Computed values

* bare W(110), reaction HfCl4 → HfCl3* + Cl* at a full inhibitor layer of butanoic acid (bound by nPrCOOH → C4H7O* + O* + ½ H2; 4.0 per nm²), less one molecule per cell,, 1.48 nm² cell, gas at 10 Pa: transition-state theory on rev-vdW-DF2//r²SCAN+rVV10 (remark: not checked against measurements; from a constrained structure, not a true saddle; the inhibitors move aside, over an unknown barrier; the product can fall back, so it assumes a further step that takes 1 s; with estimated vibrations) log10 of the site-normalised net rate (s⁻¹) at 150 °C, parallel reactions not considered 3.8, log10 of the site-normalised net rate (s⁻¹) at 250 °C, parallel reactions not considered 3.2, log10 of the site-normalised net rate (s⁻¹) at 350 °C, parallel reactions not considered 1.9